When AlInO3 (#161) (+1.6% biaxial strain in the (0001) plane) is calculated with DFT (PBEsol), the electron effective mass is 0.27 mₑ. We ran DFT (PBE) on Cd2HgS2Se (#156) (+1.6% biaxial strain in the (0001) plane, other dimensions held) and found that its average nearest-neighbour interatomic distance is 2.620 Å, its minimum first-shell coordination distance d_min of S is 2.590 Å and its largest S–ligand distance in the first coordination shell is 2.619 Å. We ran DFT (PBEsol) on Zr5HfN6 (#47) and found that its mean atomic volume is 11.7 A^3/atom. We ran SCAN on WSTe (#186) (remark: doubtful: it includes the strain energy of another functional's geometry) and found that its formation enthalpy is -0.38 eV atom⁻¹. When Y3ScHg4 (#229) is calculated with DFT (PBE), the formation enthalpy is -0.49 eV atom⁻¹. We ran PET-OMat-S (machine-learned potential) on TiVO4 (#7) (-2.25% uniaxial strain along [010]) and found that its mean atomic volume is 10.5 A^3/atom. We ran SCAN on TaNbC2 (#123) and found that its mean atomic volume is 11.1 A^3/atom. We ran DFT-LDA on a 2D sheet of MoSeTe (remark: doubtful) and found that its CBM depth below vacuum is 4.34 eV. We ran DFT (PBEsol) on NiAs-type platinum monobismuthide (#194) and found that its density is 14.85 g cm⁻³, its average nearest-neighbour interatomic distance is 2.804 Å, its unit-cell parameter a is 4.364 Å, its c is 5.480 Å and its average Pt-site bond length (8 nearest neighbors) is 2.836 Å. In the lab, it shows a = 4.315, c = 5.49 Å (NiAs type, powder, 298 K, X-ray diffraction). We ran PBE+D3(BJ) on NbMo3S8 (#44) (+0.8% biaxial strain in the (010) plane) and found that its strain-induced change in total energy is 1.859 meV/atom and its average in-plane stress (tensile positive) is 2.084 GPa. We ran MACE-MPA-0 (machine-learned potential) on FeGe2SeTe2 (P3m1) (remark: not the ground state) and found that its elastic stiffness c44 is 6.70 GPa, its νH is 0.376, its longitudinal sound speed in the polycrystalline material is 2.966 km/s, its transverse sound velocity vt of the polycrystalline aggregate is 1.321 km/s and its Debye temperature derived from elastic moduli is 154.8 K. When MoReS2Se2 (#160) is calculated with optB88-vdW, the mean atomic volume is 19.5 A^3/atom.